First-principles data

potassium mercury bismuth telluride (K<sub>12</sub>Hg<sub>2</sub>BiTe<sub>5</sub>) [R3m] by DD-r2SCANH with spin-orbit coupling -> calculated band gap 1.8 eV
Ac<sub>2</sub>Si<sub>2</sub>S<sub>7</sub> [P2<sub>1</sub>/c] by r²SCAN -> volume 24 Å³ per atom
intermetallic PtPb [P6<sub>3</sub>/mmc] by LDA -> bulk modulus 124 GPa
lithium phosphide (LiP<sub>3</sub>) [I2<sub>1</sub>2<sub>1</sub>2<sub>1</sub>] by r2SCAN+rVV10 -> net magnetic moment 0.0 μB per atom
sodium beryllium arsenide (NaBeAs) [P6<sub>3</sub>/mmc] by HSE06 -> calculated least direct gap 2.25 eV
BeNiF6 [P21/c] by r2SCAN+rVV10 -> bulk modulus 33 GPa
scandium iridium oxide (Sc<sub>2</sub>Ir<sub>2</sub>O<sub>7</sub>) [Fd-3m] by r²SCAN -> shear modulus 99 GPa, Young's modulus 259 GPa
(1 0 4) intermetallic Ta<sub>3</sub>Re<sub>4</sub>Al surface [I4/mmm] by PBEsol -> work function 4.4 eV
half-Heusler LiInSn [F-43m], (110) surface by r²SCAN -> surface energy 0.6 J/m²
Al<sub>2</sub>TeO<sub>6</sub> [P4<sub>2</sub>/mnm] by G0W0 with spin-orbit coupling -> calculated band gap 5.3 eV
tin diselenide (SnSe<sub>2</sub>) [Pca2<sub>1</sub>] by r2SCAN+rVV10 -> net magnetic moment 0.0 μB per atom
Y<sub>7</sub>As<sub>3</sub>Se<sub>6</sub> [R-3] by r²SCAN -> formation energy -2.0 eV per atom
thallium magnesium indium telluride (TlMg<sub>3</sub>In<sub>5</sub>Te<sub>12</sub>) [I-4] by r2SCAN+rVV10 -> volume 35 Å³ per atom
cesium cadmium oxide (Cs<sub>2</sub>Cd<sub>2</sub>O<sub>3</sub>) [C2/m] by r²SCAN -> volume 22 Å³ per atom
double perovskite Ba2ScTaO6 [Fm-3m] by HSE06 -> formation energy -3.3 eV per atom
InAs<sub>2</sub>O<sub>6</sub> [Cc] by HSE06 -> calculated band gap 3.8 eV